| Crystal | Space group | Case | Functional | Remark | Result |
|---|---|---|---|---|---|
| AlRu | Pm3̄m | vacancy-assisted cobalt migration, substituting for Al, as a complex with a vacant Al site | PBEsol on r2SCAN geometries | not checked against measurements; an upper bound; activation energies built on it missed their lab check | E_m (3D) 3.13 eV; highest saddle-point energy for solute jumps, relative to the most stable solute–vacancy pair 1.58 eV |
| m-O₂Zr | - | Snᵢ migration, path: the lowest for long-range travel along one line, charge +4 | hybrid DFT (HSE06) | not checked against measurements | activation energy for migration 2.25 eV; migration volume (positive if pressure raises the barrier) 5.2 Å³; slope of migration energy vs. tensile biaxial strain in the (001) plane -66 meV/%; dE_m/dε (uniaxial stress ∥ [100], tensile ε > 0) -62 meV/% |
| fcc Ir | - | diffusion of the Ge(Ir)-V(Ir) complex, path: the lowest for long-range travel | DFT (r2SCAN) | - | activation energy for migration 2.17 eV |
| MoP | P6̄m2 | vacancy-assisted cobalt migration, substituting for Mo, as a complex with a vacant Mo site | DFT (r2SCAN) | not checked against measurements; activation energies built on it missed their lab check | activation energy for migration within the (001) plane 3.79 eV; upper bound on the barrier to 3D long-range migration, E_m 4.92 eV; highest saddle-point energy for solute jumps, relative to the most stable solute–vacancy pair 1.20 eV |
| Ti adatom on the Al-terminated (103) surface of tetragonal Al₃Ti (Strukturbericht D0_22) | - | unreconstructed surface, lowest-energy termination | DFT-PBEsol | the same calculation in r2SCAN missed its lab check on pure metals' adatoms; its lowest form is Ti on Al's site plus Al adatom; may include the magnetism of the slab's underside; uses lower magnetic states in which it wasn't relaxed; this ideal face wouldn't be stable in equilibrium | activation energy for migration along [010] 1.25 eV; E_a of diffusion ∥ [010], formation energy included, stoichiometric crystal at 300 °C 2.24 eV; saddle-point energy for hopping along [010], referenced to the unreconstructed defect 0.66 eV |
| cubic diamond (C) | - | Geᵢ migration, path: the lowest for long-range travel, charge +2 | DFT (r2SCAN) | - | activation energy for migration 5.21 eV |
| zinc-blende InP | F-43m | Cl migration by the interstitial mechanism, path: the lowest for long-range travel, charge +1 | DFT (r2SCAN) | - | activation energy for migration 1.11 eV |
| C54 TiSi2 | Fddd | Sn migration by the vacancy mechanism, path: the lowest for long-range travel along one line, on Ti's site, paired with a vacancy of Ti | DFT-PBEsol | not checked against measurements | activation energy for migration 4.11 eV |
| the Sc vacancy on Al/Sc-terminated L12 Al3Sc(100) | - | ideal cut, lowest-energy termination | RPBE | the same calculation in r2SCAN missed its lab check on pure metals' adatoms | hopping barrier 2.17 eV; total activation energy of diffusion (E_form + E_mig), stoichiometric crystal at 300 °C 2.65 eV |
| Al₂Ti | Cmmm | titanium interstitial, in the setting with a < b | DFT-PBEsol | the same calculation in r2SCAN missed its lab check on diffusion in compounds; a lower path may exist | a-axis diffusion barrier 1.18 eV; activation energy for diffusion along a (formation + migration), stoichiometric crystal at 300 °C 5.36 eV; migration energy along the b axis 1.86 eV; activation energy Q for diffusion ∥ b, defect formation energy plus migration barrier, stoichiometric compound at 300 °C 6.03 eV; activation energy for b-axis migration, measured from the lowest-lying metastable configuration on the path 1.11 eV |
| ZrN | Fm-3m | Zn migration by the vacancy mechanism, on N's site, paired with a vacancy of N | DFT (r2SCAN) | not checked against measurements; activation energies built on it missed their lab check | E_m (3D) 3.13 eV; highest saddle-point energy for solute jumps, relative to the most stable solute–vacancy pair 3.09 eV |
| NTi | Fm3̄m | vacancy-assisted silver migration, substituting for N, as a complex with a vacant N site | optB86b-vdW on r2SCAN geometries | not checked against measurements; activation energies built on it missed their lab check | E_m (3D) 3.50 eV; highest saddle-point energy for solute jumps, relative to the most stable solute–vacancy pair 2.01 eV |